First-principles data

K solute at the Σ5(310)[001] STGB in fcc Au, on the Au site under the strongest compression, 1 solute/0.54 nm² / r²SCAN (remark: this method missed its lab check) / solute segregation energy, referenced to a substitutional site in bulk Au (negative values favour segregation): -0.54 eV